Simulation summary

the C11b WSi2(110) / about 10 Å of melt-quenched TiN / C11b WSi2(110) junction (lowest-energy structure of 3 small-cell samples, stack written from bottom to top, close-packed directions parallel) was studied in RPBE (remark: the same calculation in r2SCAN missed its lab check; a learned potential made the glass), where its rigid work of separation (at the weakest rigid cut) equals 2.75 J/m², its relaxed work of separation (at the weakest rigid cut) equals 1.57 J/m², its rigid work of separation (between the lower WSi2 and the TiN) equals 2.88 J/m² and its rigid work of separation (between the TiN and the upper WSi2) equals 2.75 J/m². Within r²SCAN, the bcc W(110)/melt-quenched TaN/bcc W(110) junction with a TaN thickness of about 5 Å (3 small samples averaged, order bottom to top, close-packed directions aligned) (remark: this method missed its lab check; a learned potential made the glass; the film has reacted with the leads; it has moments that may be an artifact) is found to have a rigid work of separation (at the weakest rigid cut) of 4.84 J/m² and a relaxed work of separation (at the weakest rigid cut) of 3.49 J/m².